formula, space group, case, functional, result, experiment
MgGeAs2 (magnesium germanium arsenide), Pna21, -, r2SCAN+rVV10, volume per atom 24.5 Å3/atom, -
SrCa3Ti3VN8, P21/m, "double counting: following, bands: r2scan, kelvin: 600", r2SCAN+DMFT at 600 K, magnetic-ion contribution to the states at the poorer edge of the DMFT gap (0 if there is no gap or a wide band sets it) 0.00 %, -
CdRbAs, P4/nmm, -, r2SCAN+rVV10, magnetic moment per atom 0.00 μ_B/atom, -
RaRbAs, P63/mmc, -, r²SCAN, ΔEf -0.86 eV/atom, -
FeSbO4 (iron(III) antimonate), I41md, -, r2SCAN+U, largest local moment 4.00 μB; spontaneous magnetization 0.00 T; min(E_non-FM) − EFM -102 meV per magnetic atom, -
Fe17CoMg6O31N, P1, -, r²SCAN, magnetic moment per atom 1.04 μ_B/atom, -
HfMnLaO5, Pnma, -, r2SCAN+U, magnetic moment per atom 0.00 μ_B/atom, -
BNH3F3, R3m, -, r2SCAN+rVV10, ΔEf -1.85 eV/atom, "BNH3F3 (Pbca): formation enthalpy = -1353.9 kJ/mol (single crystal, 298 K)"
Hf7SrO15, P-1, -, r²SCAN, shear modulus of elasticity 78 GPa; modulus of elasticity in tension 202 GPa, -
ZrCaO, I41md, -, r²SCAN, density 4.57 g/cc; energy relative to the most stable decomposition products 461 meV atom⁻¹; cohesive energy 5.22 eV/atom; total DOS at the Fermi energy 0.53 per eV per atom, -
NiLiOF(120) surface, Pmc21, -, r2SCAN+U, ionization energy 4.58 eV, -
Ni11Sb, P-3m1, "double counting: fixed, bands: r2scan, kelvin: 600", r2SCAN+DMFT at 600 K with a fixed double counting, magnetic-ion contribution to the states at the poorer edge of the DMFT gap (0 if there is no gap or a wide band sets it) 0.00 %, -
Ca3FeO5, P63/mmc, (10-10) surface, r²SCAN, surface energy σ 0.76 J m⁻², -
Cd3O5Te, P-1, -, r2SCAN+rVV10, density 7.06 g/cc; energy relative to the most stable decomposition products 100 meV atom⁻¹; cohesive energy 3.52 eV/atom, -
Ir3Cr2Ti, Cmcm, -, r²SCAN, density 14.34 g/cc; cohesive energy 6.00 eV/atom; total DOS at the Fermi energy 0.702 per eV per atom, -
Rh2Nb2B3, Pc, -, r²SCAN, ΔEf -0.68 eV/atom, -
MnTi10HfB24(011) surface, Cmmm, -, r²SCAN, surface energy σ 3.34 J m⁻², -
SrNb2O6 (strontium metaniobate), P4/mmm, -, r²SCAN, magnetic moment per atom 0.00 μ_B/atom, -
CrYLaO6, P2/c, -, r²SCAN, volume per atom 13.2 Å3/atom, -
ReRu2Ir5, P4/mmm, -, r²SCAN, magnetic moment per atom 0.00 μ_B/atom, -
VLi2N2(103) surface, P42/nmc, -, r²SCAN, work function Φ 2.74 eV, -
Ba3NaGe5, Fdd2, -, HSE06, density 5.11 g/cc; energy relative to the most stable decomposition products 82 meV atom⁻¹, -
LuMgFe4Si4, P4/mmm, -, r²SCAN, largest local moment 2.34 μB; spontaneous magnetization 0.71 T; magnitude of the spin polarisation P at the Fermi energy 37 %; min(E_non-FM) − EFM 11 meV per magnetic atom, -
NbHf2O6, P21/c, -, r²SCAN, volume per atom 11.6 Å3/atom, -